Computed values

Cd5HgS3Se3 (space group No. 156); Stillinger-Weber (force field); lowest optical phonon at the zone centre (negative if imaginary) 34.30 cm⁻¹
LaScAl2O6 (space group No. 123); GGA-PBEsol; lowest optical phonon at the zone centre (negative if imaginary) -239.1 cm⁻¹
Ti3Co4Pt (space group No. 166); GGA-PBEsol; lowest optical phonon at the zone centre (negative if imaginary) 109.3 cm⁻¹
Ti5Ta (space group No. 189); HSE; lowest optical phonon at the zone centre (negative if imaginary) 80.06 cm⁻¹
tristrontium aluminate (Sr3Al2O6) (space group No. 167); MACE-MPA-0 (machine-learned potential); lowest optical phonon at the zone centre (negative if imaginary) 52.83 cm⁻¹
NiAl3 (space group Pmmm), +1.6% biaxial strain in the (001) plane; GGA-PBEsol; lowest optical phonon at the zone centre (negative if imaginary) 147.2 cm⁻¹
Cs2AgAuSe2 (space group No. 187); GGA-PBEsol; lowest optical phonon at the zone centre (negative if imaginary) 34.77 cm⁻¹
SbTiO3 (space group R3m); MACE-MPA-0 (machine-learned potential); lowest optical phonon at the zone centre (negative if imaginary) 133.1 cm⁻¹
MnFe3P4 (space group Pmm2); DFT-LDA; lowest optical phonon at the zone centre (negative if imaginary) -167.0 cm⁻¹
Mg2Cd2ZnS5 (space group No. 160); MACE-MPA-0 (machine-learned potential); lowest optical phonon at the zone centre (negative if imaginary) 40.84 cm⁻¹
HfV2C2 (space group No. 71); GGA-PBEsol; lowest optical phonon at the zone centre (negative if imaginary) 157.6 cm⁻¹
C24H10F24N10Ir2 (space group No. 2); rVV10; lowest optical phonon at the zone centre (negative if imaginary) 23.48 cm⁻¹
BiNi2GaO6 (space group No. 146); MACE-MPA-0 (machine-learned potential); lowest optical phonon at the zone centre (negative if imaginary) 145.3 cm⁻¹
SrIn2CdCl6 (space group R3); PET-OMAD-S (machine-learned potential); lowest optical phonon at the zone centre (negative if imaginary) 42.72 cm⁻¹
Pb4CdSnS6 (space group No. 10); GGA-PBEsol; lowest optical phonon at the zone centre (negative if imaginary) 41.07 cm⁻¹
Ba2MgHgO4 (space group P2/m); PET-OMat-S (machine-learned potential); lowest optical phonon at the zone centre (negative if imaginary) 34.13 cm⁻¹